- an isolated pair of neutral La and Re atoms, lowest electronic state found, relative to the separate atoms: scalar-relativistic MP2 (remark: not checked against measurements; lacks spin-orbit coupling, which matters here; less sure, as one determinant describes the pair poorly; far from CCSD(T), as second order isn't enough) interaction energy at a separation of 2.2 Å -4.347 eV